Simulation summary

Compound & Space group & System & Functional & Result \\
\hline
MnWO4 & P2/c & temperature: 300 & Boltzmann equation in the hybrid HSE06 & average phonon linewidth-to-frequency ratio at 300 K from the Boltzmann transport equation with HSE06 2.22 %; proportion of lattice thermal conductivity due to interband phonon tunnelling at 300 K (Boltzmann transport, HSE06) 7.09 % \\
hexagonal HfNiAu & P$\bar{6}$m2 & - & G₀W₀@r2SCAN & τ$_{e}$ at 2 eV (G₀W₀) 5.2 fs; λ$_{IMFP}$ of electrons at an energy of 2 eV (G0W0) 2.3 nm; λ$_{IMFP}$ of electrons at an energy of 5 eV (G0W0) 0.9 nm; τ$_{h}$ at 2 eV (G₀W₀) 2.2 fs; hole IMFP at 2 eV (G0W0) 0.3 nm \\
rhombohedral SrBi$_{2}$Te$_{4}$ & R$\bar{3}$m & - & r2SCAN+rVV10 & theoretical density 6.72 g cm⁻³; ΔE vs. competing phases 39 meV per atom; cohesion energy 3.15 eV/atom \\
rhombohedral RuRh$_{4}$ & R$\bar{3}$m & - & r2SCAN meta-GGA & bulk elastic modulus 293 GPa \\